[r2SCAN molecular dynamics] restructured bare β-Ga2O3(010) surface, recoil ejection of Ga from the surface, PKA: Ga with 4 Ga–O bonds to the surface, depth from topmost atom: 0.29 Å, E_PKA = 14.6 eV, direction: outward normal, cell: 1.37 nm², temperature: 0 K, one trajectory: highest force resisting the escape of Ga from the surface = 6.20 eV/Å, height gained by the gallium atom at the force maximum = 0.89 Å, off-normal flight angle at the point of Ga escape = 0 degrees, kinetic energy of Ga parallel to the surface at the moment of escape = 0.00 eV, slab kinetic energy as the Ga atom clears the surface = 0.95 eV, largest substrate-atom displacement u_max at the instant the emitted Ga gets clear = 1.05 Å